Simulation summary

PBEsol gives the (100) face of Ca3Cu2Al7 [C2/m, #12] (13.5 Å film) a surface energy of 1.13 J/m².
SevenNet-0 (machine-learned potential) predicts that the (100) face of NiAgCu5 [I4mm, #107] (6.6 Å film) has a surface energy of 1.45 J/m².